Calculated properties

| Formula | System | Method | Remark | Entropy change at 298 K and 1 bar from the separated reactants to the singlet activated complex of step 1 of 2 [J/(mol K)] | ΔE_ZPE (separated reactants → transition state of singlet step 1 of 2) [kJ mol⁻¹] |
|---|---|---|---|---|---|
| the gas-phase reaction CoCp(CO)2 + SiF(OSiH3)3 → CoF(CO)2 + Si(OSiH3)3(cyclo[CHCHCHCHCH]) | second reactant: a molecular model of a fluoride; surface modeled: silica | ωB97X-D3(BJ) | another of the model's groups binds in the highest saddle, which may lie too low | -237.9 | 1.5 |
| gas-phase ligand exchange NiCp(NO) + Al(CH3)3 → Ni(CH3)(NO) + Al(CH3)2Cp | - | ωB97X-D3(BJ) | spin-contaminated | -166.3 | 2.7 |